Computed values

LiBaCO₃F in P6̄; the Bethe-Salpeter equation (on r2SCAN's bands); lowest singlet exciton binding energy from the Bethe–Salpeter equation 2.946 eV; energy separation from S_1 to the first bright excitonic state 2210 meV; total oscillator strength of the first bright excitonic transition 0.51 per nm³; polarization-maximized oscillator strength of the lowest bright excitonic transition 0.8 per nm³; exciton singlet–triplet splitting 294.9 meV
UKO₃F in I4mm; the Bethe-Salpeter equation (on r2SCAN's bands); lowest singlet exciton binding energy from the Bethe–Salpeter equation 1.392 eV; energy separation from S_1 to the first bright excitonic state 678 meV; total oscillator strength of the first bright excitonic transition 1.21 per nm³; exciton singlet–triplet splitting 338.7 meV